DD-PBE0 on HSE06 geometries run on zinc blende gallium arsenide, complex formed by a Ga antisite on the As site and an As antisite on the Ga site (Ga_As–As_Ga), charge +1, spin 1/2, about Cs symmetry (remark: probably depends on the cell's size; sensitive to the k-mesh) finished: net unpaired spin on all arsenic atoms combined = 0.48 electrons, net unpaired spin on all gallium atoms combined = 0.52 electrons